1. Cd1 Mg3 S2 Te2 in Pm, under biaxial strain of -1.5% in the (001) plane: GGA-PBEsol strain-induced change in total energy 3.094 meV per atom, mean biaxial stress (tension positive) -1.199 GPa